Formula; System; Functional; Remark; Result
(101̄0) surface of AlN with one NH₂ group bound to each outermost aluminum atom and one hydrogen atom to each outermost nitrogen atom; "Cl atom (no bond to the surface; accepting 5 H bonds from N) of reacted HCl (split into Cl (with no bond to the surface) and H (on N)), adsorbed at an areal density of 1.08/nm²"; r²SCAN ΔSCF on r²SCAN+rVV10 geometries; "its lab check passed, but had no case like this; other products may be lower"; Cl 2p3/2 binding energy (referenced to the vacuum level of the adsorbate-free surface, calibrated to one measured line) 201.30 eV
amorphous HfO2 with 6.7 OH per nm²; "HfCl4 adsorbed on a full inhibitor layer of acetic acid (bound by AcOH + OH* → C2H3O2* + H2O; 6.7 per nm²), less one molecule per cell,, 1.19 nm² cell"; transition-state theory on r²SCAN+rVV10; "not checked against measurements; one patch of a glass that a learned potential made; with estimated vibrations"; "Arrhenius desorption activation energy of the intact molecule at 250 °C 1.63 eV; log10 of the frequency factor for molecular desorption in s⁻¹ at 250 °C 18.2; log10[k_des,mol (s⁻¹)] at 150 °C -1.2; log10[k_des,mol (s⁻¹)] at 250 °C 2.5; log10[k_des,mol (s⁻¹)] at 350 °C 5.0"
CH₃CH(CH₃)NCHCH₃* on Si-terminated CoSi₂(111); -; r²SCAN+rVV10//rev-vdW-DF2; the same calculation in rev-vdW-DF2 missed its lab check; "binding energy to the surface (negative if bound) -1.50 eV; ΔE_form with CH₄, NH₃ and H₂ gases as the energy reference 3.62 eV"
the reaction cyclo[C(CH(CH3)2)CHCHC(CH3)(O)CHCH]* → cyclo[C(C(CH3)2)CHCHC(CH3)(O)CHCH]* + H* on Ru(10-11); -; r²SCAN+rVV10//rev-vdW-DF2; not checked against measurements; reaction energy for separately adsorbed reactants and products -0.60 eV
the reactant complex of the gas-phase oxidative addition Ru(Me-amd)2(CO) + H2O → RuH(Me-amd)2(OH)(CO); "singlet; Me-amd: N,N'-dimethylacetamidinate"; PW6B95-D3(BJ)//ωB97X-D3(BJ); not checked against measurements; enthalpy relative to the separated reactants at 298 K -73.4 kJ/mol
OH-terminated amorphous Al₂O₃ (7.2 OH nm⁻²); "reaction Mo(CO)6 → Mo(CO)5* + CO at a full inhibitor layer of 2,2,6,6-tetramethyl-3,5-heptanedione (enol) (bound by Hthd + OH* → C11H19O2* + H2O; 1.8 per nm²), less one molecule per cell,, surface cell area 1.11 nm²"; r²SCAN+rVV10; "not checked against measurements; one patch of a glass that a learned potential made; the slab has a lower form"; "apparent activation energy relative to the separated reactants 0.40 eV; activation barrier from the adsorbed state 1.14 eV; reaction energy to the adsorbed products, relative to the separated reactants -0.30 eV; E(separated products) − E(separated reactants) -0.06 eV"
Y-doped wurtzite Al₀.₈₃Sc₀.₁₇N with Y on 2.08% of cation sites; stress-free, Al₃₉Sc₈YN₄₈ SQS supercell, one configuration; HSE06; not checked against measurements; "a lattice parameter 3.194 Å; cell parameter c 5.018 Å"
TiN(100) surface carrying 8.4 adsorbed fluorine atoms per nm², with no adsorbates beforehand; 0.71 nm² supercell; r²SCAN+rVV10; -; back bonds broken per computational cell 0.0
gaseous C7H7 (SMILES Cc1cc[c]cc1); -; ωB97M-V//ωB97X-D3(BJ); not checked against measurements; ionization energy (adiabatic) 7.94 eV
SiMe3(OH) adsorbed on α-quartz SiO2(0001) with 9.7 geminal silanols per nm²; coverage 0.70 per nm², intact; rev-vdW-DF2//r²SCAN+rVV10; the same calculation in r2SCAN+rVV10 missed its lab check; ΔE_ads (negative means binding) -0.72 eV
aqueous cleavage of the Si-O bond of Si(OH)3-OAs(OH)2 (a cluster model of arsenic-doped oxide) by HF with H3O⁺; reactants plus 3 explicit H2O, preformed etchant complex conc. 1 M, associative mechanism; ωB97M-V/SMD//B3LYP-D4; this method missed its lab check; "ΔEel(separated reactants → reactant complex) -56.3 kJ/mol; electronic energy ΔE of transition state 1 (hydrogen transfer and Si–F bond formation) referenced to the free reactants -11.6 kJ/mol; electronic energy ΔE of the first intermediate (an adduct) with the separated reactants as zero -68.0 kJ/mol; second-step (2 H transfers) transition-state electronic energy relative to the reactants at infinite separation -34.9 kJ/mol; electronic energy change on forming the second intermediate (an adduct) from the isolated reactants -47.7 kJ/mol; electronic energy ΔE of the third TS (transfer of H) measured from the isolated reactants -44.7 kJ/mol"
freestanding (001)-oriented Hf₀.₅Zr₀.₅O₂ thin film 6 cation layers thick, cut from the ferroelectric orthorhombic Pca2_1 phase; alternating hafnium and zirconium planes, polar c axis, 1 NH₃ taken up for every 26 Å² of each face, faces designated by the polarization as cut; r²SCAN+rVV10; "not checked against measurements; the film left that phase as it relaxed, and what it became depends on the search"; "average bond length of NH₃ coordinated to 1 cation on the positively polarized surface 2.32 Å; mean q_Bader of NH₃ bound to 1 cation (P+ surface) 0.08 e; average bond length d_avg of O coordinated to 2 metal atoms at the surface with positive polarization charge 1.98 Å; average Bader charge of 2-fold coordinated O on the positive polar surface -1.25 e; average bond length d_avg of O coordinated to 4 metal atoms at the surface with positive polarization charge 2.21 Å; average Bader charge of 4-fold coordinated O on the positive polar surface -1.38 e"